Calculated properties

formula & space group & system & theory & lattice constant a [Å] & lattice constant b [Å] & lattice constant c [Å] & mean distance from the doped site to its 4 nearest neighbours [Å] & change in volume per atom [%] \\
\hline
Al₄N₃P & Pm & Si_N (site 1 of 3), 1 in every 12, with +1.5% equibiaxial strain parallel to (001) in the ordered crystal's frame & GGA-PBE & 5.407 & 3.349 & 5.914 & 2.349 & 3.181 \\